Simulation summary

At the DFT-r2SCAN level, zinc-blende AgI shows a net magnetic moment μ of 0.00 μ_B/atom.